## wurtzite gallium mononitride, nearest-neighbor S_N–V_N pair, charge-state-specific ground-state geometry
HSE06 results
remark: the pair may not be bound; not checked against measurements
minimum principal component of the elastic dipole tensor, charge state +2, Fermi level at the valence band maximum (positive for expansion): 13.4 eV
middle of the three eigenvalues of the elastic dipole P, charge state q = +2, Fermi level pinned at the VBM, P > 0 for expansion: 15.7 eV
largest principal value of the elastic dipole tensor in charge state +2 with the Fermi level at the VBM (positive for lattice expansion): 18.3 eV

## Si3N4/Al0.25Ga0.75N (polar faces), added Se atom (bonded to 2 Si at 2.27 to 2.29 Å and 1 Al at 2.38 Å; 1.4 Å into the amorphous Si3N4 from the interface at the metal face (0001) of Al0.25Ga0.75N) at an N dangling bond (backed by two Si and one Al) with Se in place of the N (charge 0; 1.4 Å into the amorphous Si3N4 from the interface at the metal face (0001) of Al0.25Ga0.75N) in a stack
HSE06 ΔSCF results
remark: atoms' shifts narrowly missed their lab check; one small model of the interface
Se 3d BE shift with respect to H2Se vapour (energy zero: Al0.25Ga0.75N valence band maximum for the solid, vacuum level for the vapour): -9.98 eV

## low-cristobalite SiO2(101) (single-silanol coverage: 4.9 nm⁻²), loss peak (mostly the antisymmetric Si-O stretch of O bonded to two Si) in the infrared difference spectrum (after less before, reacting groups only, field normal to the surface, 20 cm-1 line width) of the step O-SiMe3* + [AlMe2(OiPr)]2 → O-Al2Me3(OiPr)2* + SiMe4 (earlier: SiMe3(NMe2) binds at O-H and loses NMe2 as HNMe2), cell area 1.6 nm²
r²SCAN+rVV10 results
remark: not checked against measurements; the product may have lower forms
integrated IR intensity of a single line as high as the loss peak, per cell: 350 km/mol

## Ge(110):H (1 H per top Ge), etch step (*Ge)(*GeH)GeF2 + HF(g) → (*GeH)GeF3 + *GeH (HF breaking the Ge-Ge back bond; once the site has reacted with 1 HF), 1.36 nm² surface cell
RPBE//r²SCAN+rVV10 results
remark: r2SCAN+rVV10 missed its lab check on barriers; a higher saddle may lie on the way
intrinsic activation barrier (referenced to the adsorbed reactants): 1.45 eV
energy of the transition state with respect to the infinitely separated reactants: 1.28 eV
backward barrier: 1.87 eV

## polar o-Hf0.5Zr0.5O2 co-doped on the cation sublattice with Ga (3.12%) and P (3.12%), zero stress, single Hf15Zr15GaPO64 SQS, homogeneous polarization switching via Pbcm, O ions crossing the cation planes
r²SCAN+rVV10 results
remark: not checked against measurements
ferroelectric switching barrier: 150.2 meV per formula unit
reaction energy of polarization switching, E_final − E_initial, without dopant rearrangement: 2.4 meV per formula unit
½ΔP on switching, c-axis component: 77.2 μC cm⁻²

## dissociative ionization of gaseous Mo(CO)3(NH3) by electron impact to give Mo(CO)3 + NH3⁺ + 2 e⁻
CCSD(T)//ωB97X-D3(BJ) results
remark: not checked against measurements
thermodynamic threshold energy at 0 K: 11.47 eV

## amorphous In-Ga-Zn oxide (In:Ga:Zn = 2:1:2), Zn atom (bonded to 4 O at 1.95 to 2.07 Å), defect-free, quenched sample 6
r2SCAN results
remark: such values missed their lab check; a learned potential made the glass
C_Q(⁶⁷Zn): 13.6 MHz
η (EFG): 0.33

## m-zirconium oxide, nearest-neighbor Cl_O–Ta_Zr pair, charge +1, spin 1/2, on the O site with 3 Zr at a mean 2.09 Å, about C1 symmetry, nucleus: Cl with 1 Ta at 2.37 Å, 2 Zr at 2.45 to 2.61 Å and 3 O at 2.63 to 2.71 Å, part of the defect, 2.37 Å from the atom with the most spin
DD-PBE0 on HSE06 geometries results
eQV_zz/h for ³⁵Cl: -13.5 MHz
Voronoi spin population of the atom: 0.028 electrons

## F on O's site in amorphous In-Ga-Zn oxide (In:Ga:Zn = 1:2:1), at an O site originally bonded to Ga at 1.84 Å, Ga at 1.87 Å, Zn at 2.33 Å
r2SCAN results
remark: a learned potential made the glass; not checked against measurements; one site in one model
Fermi level, counted upwards from the conduction band minimum, at which the ion takes two electrons and parts into a neutral O vacancy and a distant ion (charge +1): 0.76 eV

## non-crystalline Ga2O3, O atom (of those within 4 Å) whose 1s level changes most at an O vacancy (charge +2)
LAK ΔSCF on r²SCAN geometries results
remark: not checked against measurements; a learned potential made the glass; some sites aren't minima in HSE06; some sites include a lasting rearrangement of the glass
O 1s binding energy shift scatter (1σ, 39 sites): 0.48 eV

## Ru(0001) with a quarter monolayer of atomic oxygen adsorbed at hcp hollows in a (2×2) arrangement, C atom (bonded to 3 H and C; 2.9 Å above the adsorbate-free surface's top heavy atom; one of 2 alike) of intact adsorbed SiH2(NEt2)2, 0.57 nm⁻² coverage
r²SCAN+rVV10 results
remark: partly dissociated, with a bond stretched by over 18%; at best metastable, as a reacted form is lower; a bond of the surface opens
C-H bond distance: 1.09 Å
carbon–carbon bond length: 1.52 Å

## cleavage of the Sc–O bond by aqueous F⁻ in the ScF2(H2O)-OSc(OH)2(H2O) cluster model of Sc2O3, explicit solvation by 3 further H2O, 1 mol dm⁻³ etchant, mechanism in which the metal first coordinates the new ligand
LC-ωPBE-D3(BJ)/SMD//B3LYP-D4 results
remark: this method missed its lab check; the metal has fewer neighbors than in many solids, so may react far more easily than its film; the metal may hold too few waters; ωB97M-V's barriers on metals are below measured ones; forms with a further bridge, which can be much lower, were left out
base-10 logarithm of the per-bond Eyring rate in s⁻¹ at 25 °C and an etchant concentration of 1 mol L⁻¹: 4.4

## zinc-blende GeSi, Ba_Si defect
DD-RSH-CAM results
remark: not converged with the cell's size; a charge may not be stable; unreliable, as a larger cell changes the relaxation energy greatly
Franck–Condon relaxation energy on hole trapping by the -1 charge state: 0.17 eV

## reactant complex (RC) of the protolysis Al(C2H5)Cl2(g) + HCl(g) → AlCl3(g) + C2H6(g), spin multiplicity 1
ωB97X-D3(BJ) results
distance between the H and C atoms that become bonded in the reaction: 4.02 Å
MBO of the H–C bond that forms in the reaction: 0.00

## dissociation of adsorbed SiH3OCH3 into adsorbed SiH2OCH3 and adsorbed H on the Si-terminated (021) surface of ZrSi2 (c < a < b setting)
optB88-vdW//rev-vdW-DF2 results
remark: the same calculation in rev-vdW-DF2 missed its lab check
activation energy from the adsorbed reactant: 0.23 eV
transition-state energy referenced to the vapor-phase reactant: -0.57 eV

## the reaction Ta(NH2)Cp2* → TaCp2(NH)* + H* on N-terminated ε-TaN(10-11)
rev-vdW-DF2 results
breaking N-H bond distance at the TS: 1.49 Å
magnitude of the TS imaginary frequency with the slab atoms held fixed: 1332 cm^-1
transition-state net Bader charge of the adsorbate: -0.69 e
zero-point energy correction to the forward activation energy: -0.19 eV

## glassy GeSe2, reaction Ge-Se + HCl → Ge-Cl + H-Se of one molecule with one Ge-Se bond, single typical site: bond length 2.35 Å, Ge under attack with 4 Se neighbors, departing Se with 2 Ge neighbors and a bond angle of 107°
r²SCAN on r²SCAN+rVV10 geometries results
remark: barely checked against measurements; a learned potential made the glass; probably about 0.2 eV too low, to judge by coupled cluster on molecules; the highest of 2 saddles
saddle-point energy (isolated molecule + pristine glass taken as zero): 1.41 eV
reaction barrier measured from the molecule's most stable state beside the bond: 0.84 eV

## InGaZnO4 (amorphous, low density, 4.75 g/cm³), O atom (bonded to 1 Ga and 2 Zn; to 1 In, 1 Ga and 2 Zn without the defect; 3.29 Å from the defect) at two interstitial H from a split H2 (charge 0; as one H on metal and a hydroxyl; the metals nearest to either H are Zn at 1.6 Å, Ga at 2.5 Å, Zn at 2.5 Å, Ga at 3.2 Å and In at 3.7 Å)
r2SCAN results
remark: not checked against measurements; a learned potential made the glass; with the core hole its sign may differ
initial-state chemical shift of the O 1s binding energy from its mean in the defect-free film: -0.23 eV
initial-state oxygen 1s core-electron binding energy minus that of the same atom without the defect: -0.01 eV

## bulk SnF4 (I4/mmm), etch reaction SnF4(s) + 2 H2O(g) → SnF2(OH)2(g) + 2 HF(g)
HSE06-D3(BJ)//r²SCAN+rVV10 results
remark: only r2SCAN+rVV10 has a lab check's verdict
ΔE_rxn per atom removed (overall reaction): 2.13 eV

## amorphous Ga-Zn-O with Ga:Zn = 5:1, O atom (bonded to 2 Ga and 1 Zn; 2.50 Å from the defect) at an O vacancy (charge +2; the missing O was bonded to 3 Ga; nearest metals Ga at 2.3 Å, Ga at 2.3 Å, Ga at 2.9 Å, Ga at 3.0 Å and Zn at 3.3 Å)
HSE06 on r²SCAN geometries results
remark: such values missed their lab check; a learned potential made the glass; includes a lasting rearrangement of the glass
electric quadrupole coupling constant C_Q of the O-17 nucleus: 7.00 MHz

## gas-phase abstraction Cu(P(CH3)3)(acac) + CH3 → Cu(CH3C(O)CHC(CH2)O)(P(CH3)3) + CH4, acac: acetylacetonate
PW6B95-D3(BJ)//ωB97X-D3(BJ) results
remark: the same calculation in ωB97M-V missed its lab check on transition metals' reaction enthalpies
ΔrH(298 K): -51.0 kJ mol⁻¹

## amorphous In-Zn oxide (In:Zn = 2:1), In atom (bonded to 5 O; 3.22 Å from the defect) at two interstitial H from a split H2 (charge 0; as one H on metal and a hydroxyl; the metals nearest to either H are Zn at 1.6 Å, Zn at 2.4 Å, In at 2.5 Å, Zn at 2.6 Å and In at 2.7 Å)
r2SCAN results
remark: such values missed their lab check, which had only other elements; a learned potential made the glass
C_Q(¹¹⁵In): 209 MHz
η (EFG): 0.16

## atomic O on the W(110) surface, the most weakly bound atom of an adsorbed layer of 5.3 O atoms/nm² (3 per cell), with the others left on the surface, most stable site
rev-vdW-DF2 results
frequency ν of the softest of the three localized O modes with the host held fixed: 377 cm^-1
ν_mid(O) (middle of 3 modes, fixed host): 398 cm^-1
O local vibrational mode (LVM) frequency, highest of three, host frozen: 537 cm^-1

## α-In2Se3-structured Al2O3 single layer, in a form that is polar, but stacked as AbBaC, on its own relaxed lattice
LDA results
remark: not checked against measurements
total energy referenced to the polar state: 6.92 meV per 5-atom cell

## the aqueous cleavage of the Ti-O bond of Ti(OH)3-OTi(OH)3 (a cluster model of TiO2) by HF2⁻, 6 further explicit waters, etchant at 1 mol/L, a path on which the metal first binds the new group
r²SCAN-D4/SMD//B3LYP-D4 results
remark: this method missed its lab check; a lower path may exist; the metal has fewer neighbors than in many solids, so may react far more easily than its film; the metal may hold too few waters; ωB97M-V's barriers on metals are below measured ones; forms with a further bridge, which can be much lower, were left out
activation free energy at 25 °C (largest rise from the reactants or any earlier minimum): 37.4 kJ mol⁻¹
base-10 logarithm of the per-bond Eyring rate in s⁻¹ at 25 °C and an etchant concentration of 1 mol L⁻¹: 6.2

## NbSi2 (P6222), Sb migration by the vacancy mechanism, on Si's site, paired with a vacancy of Si
optB86b-vdW on r²SCAN geometries results
remark: the same calculation in r2SCAN missed its lab check
Ea for diffusion at constant cv: 0.47 eV

## molybdenum monophosphide (#187), diffusion of interstitial carbon, highest saddle point for 3D diffusion, C coordinated by 1 P and 1 Mo, host P displaced from lattice sites
r2SCAN results
d_min(C-P): 1.63 Å
d_min(C-Mo): 1.89 Å
distance from C to the nearest ideal P lattice site (vacant): 0.81 Å
jump length λ of the carbon atom: 1.32 Å

## AlH(CH3)2 on Al-terminated γ-TiAl(110) with 7.3 I nm⁻² preadsorbed, surface cell area 1.37 nm²
r²SCAN+rVV10//rev-vdW-DF2 results
remark: the same calculation in rev-vdW-DF2 missed its lab check on clean surfaces; the surface itself rearranges; the layer rearranges into a lower form than its reference; an adsorbed state may be short-lived; the layer has a lower arrangement that the search missed; the search may have missed a lower arrangement of the layer; may include a further rebuilding of the surface; the slab's lower magnetic state isn't used; it binds differently on the clean surface
change in adsorption energy relative to the clean surface (positive = weaker binding): 0.68 eV

## amorphous Si3N4 with NH2 and NH surface densities of 4.3 and 4.3 nm⁻², etch step (*N)2(*NH)Si(OH) + H2O(g) → (*N)2Si(OH)2···*NH2 (H2O adding across the Si-N back bond (to *NH), with a neighbouring group of the surface as the proton's relay), the Si of the starting SiON₃ unit, with bonds of 1.64 Å to O and 1.71, 1.79, 1.86 Å to N, 1.16 nm² cell
RPBE//r²SCAN+rVV10 results
remark: r2SCAN+rVV10 missed its lab check on barriers; its edge-sharing tetrahedra may be unusually reactive; one patch of a glass that a learned potential made; one site of one small amorphous model; other bonds change too; the surface is metastable, as it has a lower form
intrinsic activation barrier (referenced to the adsorbed reactants): 2.55 eV
energy of the transition state with respect to the infinitely separated reactants: 2.27 eV
backward barrier: 4.36 eV

## clean rutile GeO2 (110) surface, ordered monolayer of the thiol C4H10S (R-SH → RS* + H*, R = butyl, H* on a surface anion)
r²SCAN+rVV10 on rev-vdW-DF2 geometries results
remark: this kind of calculation missed its lab check; sensitive to the slab's thickness; at one density or more, not every molecule is bonded to the surface; at one density or more, protons moved, so the layer isn't quite the equation's product
packing density with the lowest energy per molecule among 2.8, 3.74 and 4.2: 2.80 molecules/nm²

## V_O with NH added, near the amorphous SiO2/amorphous InGaZnO4 interface, at a depth of 2.2 Å in amorphous InGaZnO4 from interface 1
r2SCAN results
remark: one site in one model; a lower structure may be missing; the passivant doesn't stay bonded at the defect; a nearby site is lower; a lower state of another sort isn't counted; includes a wider rearrangement of the stack; an unsure charge correction; not checked against measurements
binding energy of NH relative to the isolated radical (Fermi energy at the a-InGaZnO4 valence-band maximum, positive if favourable): 5.63 eV

## isolated Sn(ads) at step B (triangular microfacet) of Pd(111)
PBEsol results
remark: the program warned about an electronic state
energy change on moving from the terrace to the foot of the step: -0.875 eV